When gaseous BH(CO) (name: carbonylhydridoboron) is calculated with binary-encounter-Bethe (BEB) theory on Hartree-Fock orbitals with an ωB97M-V threshold (remark: not checked against measurements), the total electron-impact ionization cross section at 70 eV is 4.98 Å², the total electron-impact ionization cross section at 100 eV is 4.93 Å², the total electron-impact ionization cross section at 200 eV is 4.02 Å², the total electron-impact ionization cross section at 500 eV is 2.42 Å² and the total electron-impact ionization cross section at 1000 eV is 1.48 Å².